Computed values

Compound & Symmetry & System & Theory & Remark & m$_e$* [mₑ] & experiment \\
\hline
moganite (SiO$_2$) & - & -0.8% (010) biaxial strain & r2SCAN meta-GGA & - & 0.49 & SiO2 (amorphous): electron mass 0.5 m_e (film, tunnelling effective mass, thermally grown thin oxide, Fowler-Nordheim tunnelling) \\
Ge$_4$SSe$_3$ & Pm & [010] axis strained uniaxially by -2% & DFT-LDA & doubtful: it relaxed to a cell whose proportions differ from the given one's by over 8% & 0.19 & - \\
SrTa$_2$Sb$_2$O$_{11}$ & Cm & - & mTASK & - & 0.57 & - \\
MnGeO$_2$ & Cmc2$_1$ & +2% (010) biaxial strain & mBJ & - & 0.59 & - \\
HfS3 & P21/m & +3% uniaxial strain along [100] & DFT-LDA & - & 0.57 & - \\
C8H6I4 & P-1 & - & r²SCAN+D4 & doubtful & 5.66 & - \\
AgMgInTe3 & Cm & - & GGA-PBEsol & - & 0.07 & - \\
C$_{51}$H$_{33}$Cl$_3$O$_4$S$_4$ & P1 & - & MGGAC & - & 5.85 & - \\
C14H12O8S4 & P-1 & at 1.5 GPa & DFT-LDA & doubtful & 3.17 & - \\
SiF$_4$ & C2/c & - & r²SCAN+D3(BJ) & - & 0.63 & - \\
POBr$_3$ & Pmn2$_1$ & in the POCl$_3$ lattice & rev-vdW-DF2 & doubtful & 1.15 & - \\
Zn$_5$SeTe$_4$ & I$\bar{4}$ & - & GGA-PBEsol & - & 0.08 & - \\